Computed values

Compound	Method	F–Si bond length in the adsorbate [Å]	Si–Cl bond length in the adsorbate [Å]
SiCl2F2 adsorbed on C54-TiSi2(111) with Si termination	rev-vdW-DF2	1.58	2.02